Simulation summary

| formula | space group | case | measured | method | result |
|---|---|---|---|---|---|
| monoclinic W3MoN4 | Pm | - | - | r²SCAN | lattice constant a 5.041 Å; b 2.911 Å; length of lattice vector c 6.373 Å; density 12.49 g/cc; mean nearest-neighbour distance 1.986 Å; β (conventional cell) 90.04 degrees |
| rhombohedral Pt3Al | R-3m | - | Pt3Al (phase not stated): density 17.453 g/cm³ (X-ray) | r²SCAN | lattice constant a 5.502 Å; length of lattice vector c 6.733 Å; density 17.28 g/cc; mean nearest-neighbour distance 2.750 Å; average distance from Al to its 12 nearest neighbors 2.750 Å |
| dry ice (CO2) | - | at 6 GPa | CO2 (cubic, CO2 type, Pa-3) at ambient pressure: a = 5.575 Å (83 K); CO2 (solid, Pa-3) at ambient pressure: density 1582 kg/m³ (183 K) | HSE06+D3 | lattice constant a 5.129 Å; density 2.167 g/cc; mean nearest-neighbour distance 1.158 Å; shortest center-to-vertex distance in the C coordination polyhedron 1.158 Å; longest center-to-vertex distance in the C coordination polyhedron 1.158 Å; volume change -25.72 % |
| tetragonal BaIn2Ga2 | I4/mmm | at 2 GPa | - | r²SCAN | lattice constant a 4.724 Å; length of lattice vector c 11.17 Å; density 6.749 g/cc; mean nearest-neighbour distance 2.844 Å; shortest center-to-vertex distance in the Ba coordination polyhedron 3.568 Å; longest center-to-vertex distance in the Ba coordination polyhedron 3.657 Å |